When M-type hexaferrite BaFe$_{12}$O$_{19}$ is calculated with r2SCAN+U shifted to the HSE06 gap, the direct absorption edge (α = 1 μm⁻¹) is 3.17 eV, the calculated absorption onset energy minus bandgap is 0.49 eV, the direct absorption edge (α = 10 μm⁻¹) is 3.39 eV, the 589 nm absorption coefficient due to k-conserving transitions is 0.00 per μm and the ideal solar conversion efficiency of a 0.5 micron thick PV cell without phonon-assisted absorption is 2.5 %.

We ran r2SCAN shifted to the HSE06 gap on rhombohedral Na$_{2}$PbMgF$_{6}$ in R3 and found that its direct absorption edge (α = 1 μm⁻¹) is 6.18 eV, its calculated absorption onset energy minus bandgap is 0.03 eV, its direct absorption edge (α = 10 μm⁻¹) is 6.63 eV, its 589 nm absorption coefficient due to k-conserving transitions is 0.00 per μm and its ideal solar conversion efficiency of a 0.5 micron thick PV cell without phonon-assisted absorption is 0.0 %.

We ran r2SCAN+rVV10 shifted to the HSE06 gap on C2H6Cd3I6N2O2 in Pnnm and found that its direct absorption edge (α = 1 μm⁻¹) is 3.83 eV, its calculated absorption onset energy minus bandgap is 0.48 eV, its direct absorption edge (α = 10 μm⁻¹) is 4.26 eV, its 589 nm absorption coefficient due to k-conserving transitions is 0.00 per μm and its ideal solar conversion efficiency of a 0.5 micron thick PV cell without phonon-assisted absorption is 0.5 %.

We ran r2SCAN+rVV10 shifted to the HSE06 gap on monoclinic GaHCl$_{2}$ in C2/c and found that its direct absorption edge (α = 1 μm⁻¹) is 6.32 eV, its calculated absorption onset energy minus bandgap is 0.13 eV, its direct absorption edge (α = 10 μm⁻¹) is 6.46 eV, its 589 nm absorption coefficient due to k-conserving transitions is 0.00 per μm and its ideal solar conversion efficiency of a 0.5 micron thick PV cell without phonon-assisted absorption is 0.0 %.

When orthorhombic Lu$_{3}$O$_{4}$Br in Cmcm is calculated with r2SCAN shifted to the HSE06 gap, the direct absorption edge (α = 1 μm⁻¹) is 5.96 eV, the calculated absorption onset energy minus bandgap is 0.24 eV, the direct absorption edge (α = 10 μm⁻¹) is 6.60 eV, the 589 nm absorption coefficient due to k-conserving transitions is 0.00 per μm and the ideal solar conversion efficiency of a 0.5 micron thick PV cell without phonon-assisted absorption is 0.0 %.

When Rb3SiF7 in P4/mbm is calculated with r2SCAN shifted to the HSE06 gap, the direct absorption edge (α = 1 μm⁻¹) is 8.17 eV, the calculated absorption onset energy minus bandgap is 0.12 eV, the direct absorption edge (α = 10 μm⁻¹) is 10.36 eV, the 589 nm absorption coefficient due to k-conserving transitions is 0.00 per μm and the ideal solar conversion efficiency of a 0.5 micron thick PV cell without phonon-assisted absorption is 0.0 %.

We ran r2SCAN+U shifted to the HSE06 gap on h-LiMnBO$_{3}$ and found that its direct absorption edge (α = 1 μm⁻¹) is 5.06 eV, its calculated absorption onset energy minus bandgap is 0.85 eV, its direct absorption edge (α = 10 μm⁻¹) is 6.25 eV, its 589 nm absorption coefficient due to k-conserving transitions is 0.00 per μm and its ideal solar conversion efficiency of a 0.5 micron thick PV cell without phonon-assisted absorption is 0.0 %.

We ran r2SCAN+U shifted to the HSE06 gap on rhombohedral Sr$_{3}$V(BO$_{3}$)$_{3}$ in R$\bar{3}$ and found that its direct absorption edge (α = 1 μm⁻¹) is 5.01 eV, its calculated absorption onset energy minus bandgap is 1.79 eV, its direct absorption edge (α = 10 μm⁻¹) is 7.05 eV, its 589 nm absorption coefficient due to k-conserving transitions is 0.00 per μm and its ideal solar conversion efficiency of a 0.5 micron thick PV cell without phonon-assisted absorption is 0.2 %.

We ran r2SCAN+rVV10 shifted to the HSE06 gap on C15H16ClCuN3O2 in P-1 and found that its direct absorption edge (α = 1 μm⁻¹) is 3.06 eV, its calculated absorption onset energy minus bandgap is 0.10 eV, its direct absorption edge (α = 10 μm⁻¹) is 3.33 eV, its 589 nm absorption coefficient due to k-conserving transitions is 0.00 per μm and its ideal solar conversion efficiency of a 0.5 micron thick PV cell without phonon-assisted absorption is 4.0 %.

When Li2ZnSnF6 in R3 is calculated with r2SCAN shifted to the HSE06 gap, the direct absorption edge (α = 1 μm⁻¹) is 5.01 eV, the calculated absorption onset energy minus bandgap is 0.45 eV, the direct absorption edge (α = 10 μm⁻¹) is 5.18 eV, the 589 nm absorption coefficient due to k-conserving transitions is 0.00 per μm and the ideal solar conversion efficiency of a 0.5 micron thick PV cell without phonon-assisted absorption is 0.0 %.

We ran r2SCAN shifted to the HSE06 gap on monoclinic NaTm(SO$_{4}$)$_{2}$ in P2$_{1}$/m (remark: 4f levels left out) and found that its direct absorption edge (α = 1 μm⁻¹) is 8.04 eV, its calculated absorption onset energy minus bandgap is 0.18 eV, its direct absorption edge (α = 10 μm⁻¹) is 8.17 eV, its 589 nm absorption coefficient due to k-conserving transitions is 0.00 per μm and its ideal solar conversion efficiency of a 0.5 micron thick PV cell without phonon-assisted absorption is 0.0 %.

When monoclinic AlP$_{2}$O$_{6}$F in C2/c is calculated with r2SCAN shifted to the HSE06 gap, the direct absorption edge (α = 1 μm⁻¹) is 8.73 eV, the calculated absorption onset energy minus bandgap is 0.97 eV, the direct absorption edge (α = 10 μm⁻¹) is 9.69 eV, the 589 nm absorption coefficient due to k-conserving transitions is 0.00 per μm and the ideal solar conversion efficiency of a 0.5 micron thick PV cell without phonon-assisted absorption is 0.0 %.

When triclinic LiHg$_{2}$Cl$_{5}$ in P1 is calculated with r2SCAN+rVV10 shifted to the HSE06 gap, the direct absorption edge (α = 1 μm⁻¹) is 4.10 eV, the calculated absorption onset energy minus bandgap is 0.39 eV, the direct absorption edge (α = 10 μm⁻¹) is 4.52 eV, the 589 nm absorption coefficient due to k-conserving transitions is 0.00 per μm and the ideal solar conversion efficiency of a 0.5 micron thick PV cell without phonon-assisted absorption is 0.0 %.

When VOF3 in P21/c is calculated with r2SCAN+rVV10 shifted to the HSE06 gap, the direct absorption edge (α = 1 μm⁻¹) is 5.42 eV, the calculated absorption onset energy minus bandgap is 0.07 eV, the direct absorption edge (α = 10 μm⁻¹) is 5.67 eV, the 589 nm absorption coefficient due to k-conserving transitions is 0.00 per μm and the ideal solar conversion efficiency of a 0.5 micron thick PV cell without phonon-assisted absorption is 0.0 %.

When triclinic Ba$_{2}$Cu(AsO$_{4}$)$_{2}$ in P$\bar{1}$ is calculated with r2SCAN shifted to the HSE06 gap, the direct absorption edge (α = 1 μm⁻¹) is 4.18 eV, the calculated absorption onset energy minus bandgap is 0.03 eV, the direct absorption edge (α = 10 μm⁻¹) is 5.28 eV, the 589 nm absorption coefficient due to k-conserving transitions is 0.00 per μm and the ideal solar conversion efficiency of a 0.5 micron thick PV cell without phonon-assisted absorption is 0.0 %.

We ran r2SCAN+U+rVV10 shifted to the HSE06 gap on monoclinic MnInBrCl$_{2}$ in P2$_{1}$/m and found that its direct absorption edge (α = 1 μm⁻¹) is 4.06 eV, its calculated absorption onset energy minus bandgap is 0.32 eV, its direct absorption edge (α = 10 μm⁻¹) is 4.20 eV, its 589 nm absorption coefficient due to k-conserving transitions is 0.00 per μm and its ideal solar conversion efficiency of a 0.5 micron thick PV cell without phonon-assisted absorption is 0.1 %.

When triclinic CdAlBr$_{4}$ in P$\bar{1}$ is calculated with r2SCAN+rVV10 shifted to the HSE06 gap, the direct absorption edge (α = 1 μm⁻¹) is 3.74 eV, the calculated absorption onset energy minus bandgap is 0.24 eV, the direct absorption edge (α = 10 μm⁻¹) is 3.82 eV, the 589 nm absorption coefficient due to k-conserving transitions is 0.00 per μm and the ideal solar conversion efficiency of a 0.5 micron thick PV cell without phonon-assisted absorption is 0.4 %.

We ran r2SCAN shifted to the HSE06 gap on monoclinic HoErAc$_{2}$O$_{6}$ in P2$_{1}$/c (remark: 4f levels left out) and found that its direct absorption edge (α = 1 μm⁻¹) is 6.01 eV, its calculated absorption onset energy minus bandgap is 0.17 eV, its direct absorption edge (α = 10 μm⁻¹) is 6.63 eV, its 589 nm absorption coefficient due to k-conserving transitions is 0.00 per μm and its ideal solar conversion efficiency of a 0.5 micron thick PV cell without phonon-assisted absorption is 0.0 %.

When monoclinic TaOBr$_{2}$Cl in C2/m is calculated with r2SCAN+rVV10 shifted to the HSE06 gap, the direct absorption edge (α = 1 μm⁻¹) is 3.48 eV, the calculated absorption onset energy minus bandgap is 0.07 eV, the direct absorption edge (α = 10 μm⁻¹) is 3.84 eV, the 589 nm absorption coefficient due to k-conserving transitions is 0.00 per μm and the ideal solar conversion efficiency of a 0.5 micron thick PV cell without phonon-assisted absorption is 1.3 %.

We ran r2SCAN shifted to the HSE06 gap on tetragonal LiLaOTe in P4/nmm and found that its direct absorption edge (α = 1 μm⁻¹) is 3.34 eV, its calculated absorption onset energy minus bandgap is 0.39 eV, its direct absorption edge (α = 10 μm⁻¹) is 3.82 eV, its 589 nm absorption coefficient due to k-conserving transitions is 0.00 per μm and its ideal solar conversion efficiency of a 0.5 micron thick PV cell without phonon-assisted absorption is 1.8 %.

When NiSO4 in Pmn21 is calculated with r2SCAN+U shifted to the HSE06 gap, the direct absorption edge (α = 1 μm⁻¹) is 5.38 eV, the calculated absorption onset energy minus bandgap is 0.10 eV, the direct absorption edge (α = 10 μm⁻¹) is 5.55 eV, the 589 nm absorption coefficient due to k-conserving transitions is 0.00 per μm and the ideal solar conversion efficiency of a 0.5 micron thick PV cell without phonon-assisted absorption is 0.0 %.

When monoclinic Ca$_{3}$Ga$_{2}$N$_{4}$ in C2/c is calculated with r2SCAN shifted to the HSE06 gap, the direct absorption edge (α = 1 μm⁻¹) is 3.26 eV, the calculated absorption onset energy minus bandgap is 0.08 eV, the direct absorption edge (α = 10 μm⁻¹) is 4.25 eV, the 589 nm absorption coefficient due to k-conserving transitions is 0.00 per μm and the ideal solar conversion efficiency of a 0.5 micron thick PV cell without phonon-assisted absorption is 2.4 %.

When rhombohedral BaC$_{2}$O$_{2}$N$_{2}$ in R$\bar{3}$c is calculated with r2SCAN shifted to the HSE06 gap, the direct absorption edge (α = 1 μm⁻¹) is 6.04 eV, the calculated absorption onset energy minus bandgap is 0.04 eV, the direct absorption edge (α = 10 μm⁻¹) is 6.09 eV, the 589 nm absorption coefficient due to k-conserving transitions is 0.00 per μm and the ideal solar conversion efficiency of a 0.5 micron thick PV cell without phonon-assisted absorption is 0.0 %.

We ran r2SCAN+rVV10 shifted to the HSE06 gap on monoclinic C$_{10}$H$_{12}$N$_{2}$O$_{4}$Zn in P2/c and found that its direct absorption edge (α = 1 μm⁻¹) is 4.69 eV, its calculated absorption onset energy minus bandgap is 0.04 eV, its direct absorption edge (α = 10 μm⁻¹) is 4.75 eV, its 589 nm absorption coefficient due to k-conserving transitions is 0.00 per μm and its ideal solar conversion efficiency of a 0.5 micron thick PV cell without phonon-assisted absorption is 0.0 %.